| formula | theory | remark | result |
|---|---|---|---|
| twin boundary on (41$\bar{5}$1) in WC-type TaN | DFT (r2SCAN) | a lower structure may exist | smallest N-N interatomic spacing 2.70 angstrom; shortest N–Ta separation 1.98 angstrom; smallest Ta-Ta interatomic spacing 2.70 angstrom |
| Σ3 (441)/(225)[1-10] asymmetric tilt grain boundary in rock-salt TiN | DFT (r2SCAN) | - | smallest distance between two N atoms 2.57 angstrom; d$_{min}$(N-Ti) 1.96 angstrom; smallest distance between two Ti atoms 2.88 angstrom |
| the Σ11 (113)[1-10] symmetric tilt grain boundary in rock-salt ZrN | DFT (r2SCAN) | - | smallest distance between two N atoms 2.88 angstrom; d$_{min}$(N-Zr) 2.06 angstrom; smallest distance between two Zr atoms 3.12 angstrom |